Calculated properties

a shorted capacitor of polar (Pca21) Hf0.5Zr0.5O2 (001) between W(110) electrodes, 8 cation planes thick, ordered alloy, bcc W strained to fit the film, abrupt single-domain model, polarization counted from cubic fluorite, with Ti in place of the metal of the electrode's first plane at its top interface by PBEsol with a finer k-mesh on r2SCAN+rVV10 geometries (remark: not checked against measurements) → energy difference between the polarities (polarized up minus down) 0.74 J/m²